Crystal; Symmetry; System; Functional; Remark; Result
amorphous oxide of Ga and Zn in the atomic ratio 2:1; -; "Ga atom (neighbours O at 1.83, 1.85, 1.96 and 1.99 Å; nearest metal Zn at 2.68 Å; 2.74 Å from the defect) at an O vacancy (charge +2; the missing O was bonded to 3 Ga; nearest metals Ga at 2.7 Å, Ga at 2.7 Å, Ga at 3.3 Å, Zn at 3.3 Å and Ga at 3.3 Å)"; r²SCAN; "not checked against measurements; a learned potential made the glass; without the cell's charged background, about 0.2 eV higher per unit of positive charge; with the core hole its sign may differ"; "initial-state chemical shift of the Ga 1s binding energy from its mean in the defect-free film 0.57 eV; defect-induced initial-state shift in the Ga 1s binding energy of the same atom 0.49 eV"
SiO2/Si(110); -; "added P atom (bonded to 2 O at 1.61 to 1.62 Å and 1 Si at 2.34 Å; 1.5 Å into the amorphous SiO2 from the interface) at a Si dangling bond (backed by two O and one Si) with P in place of the Si (charge 0; 1.5 Å into the amorphous SiO2 from the interface) in a stack"; PBEsol ΔSCF on HSE06 geometries; "atoms' shifts narrowly missed their lab check; one small model of the interface"; P 2p3/2 BE (vs. Si VBM, calibrated to one measured peak) 131.19 eV
Si (silicon); -; cobalt at an interstitial site, charge 0, spin 1/2, about D3d symmetry, nucleus: Si with 4 Si at 2.33 to 2.36 Å, 4.49 Å from the atom with the most spin, mean of 6 alike; r²SCAN on HSE06 geometries; not HSE06's ground state; Voronoi atomic spin population ρ -0.001 electrons
TiSi (titanium monosilicide); Pnma, orthorhombic; one He atom captured by the Si monovacancy, helium with 3 Ti in its first coordination shell; r²SCAN; -; "lowest of the three local vibrational mode energies of He (host atoms fixed) 34 meV; second-lowest of the three local vibrational mode energies of He (host atoms fixed) 39 meV; highest vibrational mode energy ħω of He (host atoms fixed) 83 meV"
second transition state in the aqueous cleavage of the Si-B bond of SiH2(OH)-BH3⁻ (a cluster model of boron-doped silicon) by NH2O⁻; -; "3 further explicit waters, etchant at 1 mol/L, direct path with no adduct; at this point: Si-O forms and Si-B breaks"; ωB97M-V/SMD//B3LYP-D4; continuum solvation is poor at so high a charge; "Si-B WBO (bond to leaving group) 0.22; intrinsic atomic orbital partial charge on the central silicon atom 1.23 e; IAO charge on the leaving B -0.34 e; Wiberg bond order of the Si–O bond being formed 0.05"
reaction Al(acac)Cl* → Al(acac)* + Cl* on Al-terminated NiAl(100); -; acac: acetylacetonate; rev-vdW-DF2; an earlier saddle may be higher; "Al-Cl bond length in the transition state (breaking bond) 3.40 angstrom; magnitude of the imaginary vibrational wavenumber at the saddle point, slab kept rigid 49 cm-1; q_ads(TS), net Bader charge -2.47 e; zero-point vibrational energy correction to the forward reaction barrier 0.01 eV"
amorphous oxide of In and Zn in the atomic ratio 5:1; -; "In atom (bonded to 5 O; 3.97 Å from the defect) (the lower in coupling of 2 such) at an O vacancy holding one H (charge +1; as H on metal; the missing O was bonded to 3 In and 1 Zn; nearest metals In at 1.8 Å, In at 2.0 Å, Zn at 2.2 Å, In at 2.4 Å and In at 3.4 Å)"; HSE06 on r²SCAN geometries; "such values missed their lab check, which had only other elements; a learned potential made the glass; includes a lasting rearrangement of the glass"; ¹¹⁵In nuclear quadrupole coupling constant (C_Q) -203 MHz
OH-terminated amorphous SiO2 (4.1 OH nm⁻²); -; "band of the C-C stretch of CH3 bonded to C (mixed with the N-C stretch of CH2 bonded to C and N; the lower in wavenumber of 2 such; 2 modes per cell) at the reacting site after the step O-H* + O-Hf(NEtMe)3* → (O)2Hf(NEtMe)2* + HNEtMe (earlier: Hf(NEtMe)4 binds at O-H and loses NEtMe as HNEtMe), computational cell 1.5 nm² in area"; PBEsol; "such values missed their lab check in r2SCAN+rVV10; one small patch, and a learned potential made the glass; the product may have lower forms"; harmonic vibrational frequency (intensity-weighted average) 886 cm-1
bare amorphous Al2O3; -; "surface Al atom (bonded to 4 O, and to O of the adsorbate; 1.1 Å below the adsorbate-free surface's top heavy atom) beside intact adsorbed MeOH, coverage 0.90 per nm²"; HSE06 ΔSCF on r²SCAN+rVV10 geometries; "one small patch, and a learned potential made the glass; its calibration, in a metal, may not carry over; at best metastable, as a reacted form is lower"; Al 2p3/2 core-level binding energy (CLBE, from the surface's pre-adsorption vacuum level, aligned to one measured peak) 80.39 eV
TaB2 (tantalum diboride); P6/mmm, hexagonal; chlorine at an interstitial site, most favorable site, Cl 1-fold coordinated to B, μ_Cl referenced to HCl consumed and H2 formed; RPBE on rescaled r²SCAN geometries; "not checked against measurements; the real crystal is probably full of vacancies, unlike this ideal one; the small cell strains the interstitial, raising its energy"; "solution energy without ZPE correction 11.97 eV; zero-point-corrected dissolution energy (zero-point term from r²SCAN) 12.01 eV"
hydroxylated monoclinic HfO2(001), with 7.6 bridging OH per nm²; -; "F atom (bonded to Mo; F-Mo 1.84 Å; one of 2 alike) of intact adsorbed MoF6, coverage 0.95 per nm²"; PBEsol ΔSCF on r²SCAN+rVV10 geometries; "its lab check passed, but had no case like this; at best metastable, as a reacted form is lower; less sure, as electrons probably drifted into a level that the hole pulls down"; F 1s core-level binding energy (CLBE, from the surface's pre-adsorption vacuum level, aligned to one measured peak) 690.17 eV
SiI2CH3* dissociation into SiICH3* and I* on the Si-terminated C49-TiSi2(021) surface (a < c < b); -; -; harmonic transition-state theory on r²SCAN+rVV10//rev-vdW-DF2; "the same calculation in rev-vdW-DF2 missed its lab check on barriers; the surface itself rearranges"; "log10(k1/s⁻¹), forward step, T = 200 °C 10.0; log10(k1/s⁻¹), forward step, T = 300 °C 10.5; log10(k1/s⁻¹), forward step, T = 400 °C 10.8; 300 °C reverse rate constant per site at unit coverages, log10(k/s⁻¹) 2.7"